Simulation summary

[HSE06 hybrid DFT] Ca2CuZn2P3 [P63/mmc]: calculated band gap = 0.88 eV